First-principles data

Crystal; System; Method; Remark; Result
reaction Cu(hfac)2* → Cu(hfac)* + hfac* on Al-terminated θ-CuAl2(001) precovered with 3.8 CH3 per nm²; 1.83 nm² cell, hfac: hexafluoroacetylacetonate; optB88-vdW//rev-vdW-DF2; "the same calculation in rev-vdW-DF2 missed its lab check on clean surfaces' barriers; the surface itself rearranges; it may split as it lands; the saddle has no imaginary mode on a rigid slab; the search may have missed a lower arrangement of the layer"; activation barrier from the adsorbed reactant 0.19 eV
Al–Cl bond cleavage (Al(Me-amd)Cl* → Al(Me-amd)* + Cl*) on the Al/Ir termination of IrAl(110); Me-amd: N,N'-dimethylacetamidinate; RPBE//rev-vdW-DF2; -; activation barrier from the adsorbed reactant 0.10 eV
surface decomposition of W(OH)Cl4* to WOCl4* + H* on the Si termination of tetragonal-phase WSi2(112); -; rev-vdW-DF2; "this method missed its lab check; the surface itself rearranges; only an estimate, as no saddle converged"; activation barrier from the adsorbed reactant 0.84 eV
Rh(hfac)(CO)* dissociation to Rh(CO)* + hfac* on the (211) facet of rhodium; hfac: hexafluoroacetylacetonate; RPBE//rev-vdW-DF2; -; activation barrier from the adsorbed reactant 1.09 eV
CCHCHCCCHO(ads) → CCHCHCCCO(ads) + H(ads) on the Ir(211) surface; -; RPBE//rev-vdW-DF2; -; activation barrier from the adsorbed reactant 0.66 eV
the reaction AlBr2* → AlBr* + Br* on Mo(111); -; RPBE//rev-vdW-DF2; -; activation barrier from the adsorbed reactant 0.05 eV
the reaction Al(N(CH3)2)(Cp)* → Al(Cp)* + N(CH3)2* on Al-terminated γ-TiAl(110); -; optB88-vdW//rev-vdW-DF2; the same calculation in rev-vdW-DF2 missed its lab check; activation barrier from the adsorbed reactant 0.92 eV
splitting of CH2CO* into co-products CH2* and CO* on the (111) face of nickel; -; optB88-vdW//rev-vdW-DF2; the same calculation in rev-vdW-DF2 missed its lab check; "activation barrier from the adsorbed reactant 0.35 eV; energy of the transition state relative to the gas-phase reactant -0.98 eV"
reaction Rh(C2H5)* → Rh* + C2H5* on Al/Rh-terminated RhAl(110); -; r2SCAN+rVV10//rev-vdW-DF2; the same calculation in rev-vdW-DF2 missed its lab check; activation barrier from the adsorbed reactant 0.86 eV
the reaction H2* → 2 H* on Ru(0001) precovered with 7.9 O per nm²; 1.02 nm² cell; RPBE//rev-vdW-DF2; -; "activation barrier from the adsorbed reactant 0.18 eV; reverse activation barrier from the separately adsorbed products 0.23 eV; energy of the transition state relative to the gas-phase reactant 0.06 eV; energy of the transition state less that on the clean surface, both relative to the gas 0.30 eV"
the reaction CoCp(CO)* → Co(Cp)* + CO* on Al/Co-terminated CoAl(110); -; r2SCAN+rVV10//rev-vdW-DF2; "the same calculation in rev-vdW-DF2 missed its lab check; the energy of spin polarization is rev-vdW-DF2's; the slab's lower magnetic state isn't used"; activation barrier from the adsorbed reactant 0.28 eV
dissociation of CH3NH2* into CH2NH2* and H* on Si-terminated hexagonal MoSi2(10-11); -; r2SCAN+rVV10//rev-vdW-DF2; the same calculation in rev-vdW-DF2 missed its lab check; "activation barrier from the adsorbed reactant 1.53 eV; energy of the transition state relative to the gas-phase reactant 0.09 eV"
CH3NHCH2_ad → CH3NHCH_ad + H_ad on RhSi(011) (MnP-type, Si-terminated, axes b < a < c); -; rev-vdW-DF2; this method missed its lab check; activation barrier from the adsorbed reactant 0.75 eV
OCHNCHC(O)O(ads) → OCHNCHCO(ads) + O(ads) on the Cu(111) surface; -; r2SCAN+rVV10//rev-vdW-DF2; the same calculation in rev-vdW-DF2 missed its lab check; activation barrier from the adsorbed reactant 1.04 eV
reaction TiCp(NH)* → Ti(NH)* + (Cp)* on N/Ti-terminated TiN(100); -; RPBE//rev-vdW-DF2; -; activation barrier from the adsorbed reactant 2.44 eV
decomposition of chemisorbed or physisorbed AlHI to surface-bound AlH and I on Al/Sc-terminated Al3Sc(111); -; r2SCAN+rVV10//rev-vdW-DF2; the same calculation in rev-vdW-DF2 missed its lab check; activation barrier from the adsorbed reactant 0.11 eV
elementary step SiIN(CH3)2* → SiN(CH3)2* + I* over the silicon-terminated (021) facet of C49-phase TiSi2 (axis convention a < c < b); -; optB88-vdW//rev-vdW-DF2; the same calculation in rev-vdW-DF2 missed its lab check; activation barrier from the adsorbed reactant 0.30 eV
the reaction IrH(PF3)4* → Ir(PF3)4* + H* on Si-terminated IrSi(011) (axes b < a < c); -; r2SCAN+rVV10//rev-vdW-DF2; "the same calculation in rev-vdW-DF2 missed its lab check; the barrier may be too low, as DFT didn't follow the whole path"; "activation barrier from the adsorbed reactant 0.21 eV; energy of the transition state relative to the gas-phase reactant -1.04 eV"
dissociation of adsorbed PH3 into adsorbed PH2 and H on Ni/Si-terminated NiSi(010) (b < a < c setting); -; optB88-vdW//rev-vdW-DF2; the same calculation in rev-vdW-DF2 missed its lab check; "activation barrier from the adsorbed reactant 0.47 eV; energy of the transition state relative to the gas-phase reactant -0.54 eV"
reaction CH2OH* → CH2* + OH* on Ni-terminated δ-Ni2Si(100) (axes b < a < c); -; RPBE//rev-vdW-DF2; -; activation barrier from the adsorbed reactant 0.60 eV
reaction CH3OH* → CH3O* + H* on Ru/Si-terminated CsCl-type RuSi(110); -; rev-vdW-DF2; this method missed its lab check; "activation barrier from the adsorbed reactant 0.69 eV; energy of the transition state relative to the gas-phase reactant 0.10 eV"
Co(CH2CHCH)(CO)3(ads) → Co(CO)3(ads) + CH2CHCH(ads) on CoSi2(111) with Si termination; -; r2SCAN+rVV10//rev-vdW-DF2; "the same calculation in rev-vdW-DF2 missed its lab check; further bonds break past the saddle"; activation barrier from the adsorbed reactant 0.44 eV
the reaction AlH(CH3)2F* → AlH(CH3)2* + F* on Al-terminated Al3Ta(110); -; rev-vdW-DF2; this method missed its lab check; activation barrier from the adsorbed reactant 0.60 eV
SiF2CH3* → SiFCH3* + F* on the Si-terminated NbSi2(10-12) surface; -; RPBE//rev-vdW-DF2; -; activation barrier from the adsorbed reactant 0.55 eV
reaction Al(N(CH3)2)2(dmap)* → Al(N(CH3)2)2* + dmap* on Al/Ni-terminated NiAl(110); dmap: 1-dimethylamino-2-propoxide; rev-vdW-DF2; this method missed its lab check; "activation barrier from the adsorbed reactant 1.17 eV; energy of the transition state relative to the gas-phase reactant -1.35 eV"
the reaction Mo((CH3)3CN)2* → Mo((CH3)3CN)* + (CH3)3CN* on Si-terminated Mo3Si(110); -; RPBE//rev-vdW-DF2; -; activation barrier from the adsorbed reactant 1.51 eV
MoO2NCl* → MoO2N* + Cl* on the Mo/N-terminated β-Mo2N(001) surface; -; rev-vdW-DF2; this method missed its lab check; activation barrier from the adsorbed reactant 0.13 eV
the reaction Al(C2H5)F2* → AlF2* + C2H5* on Al-terminated Al3Ti(110); -; RPBE//rev-vdW-DF2; -; "activation barrier from the adsorbed reactant 0.53 eV; energy of the transition state relative to the gas-phase reactant -0.61 eV"
CCN* → C2* + N* on the Si-terminated TaSi2(10-12) surface; -; RPBE//rev-vdW-DF2; the surface itself rearranges; activation barrier from the adsorbed reactant 1.23 eV